{"formula": "ordered Cd0.5Zn0.5S", "sg": "P-4m2", "case": "(001)-plane biaxial strain: +2.4%", "xc": "SCAN", "V/N [Å^3/atom]": 22.4}
{"formula": "ordered Cs0.5Rb0.5F", "sg": "P4/mmm", "xc": "PBEsol", "S-wave velocity of the polycrystalline material [km s⁻¹]": 1.684, "elastic Debye temperature θ_D [K]": 193.0}
{"formula": "Al2InAs3", "sg": "I-4m2", "xc": "r2SCAN+D3(BJ)", "average electron effective mass [mₑ]": 0.10}
{"formula": "wurtzite BeO", "sg": "P63mc", "case": "at 5 GPa", "xc": "PBEsol", "calculated bandgap energy [eV]": 7.75, "experimental value": "BeO (P63mc) at ambient pressure: band gap 10.6 eV"}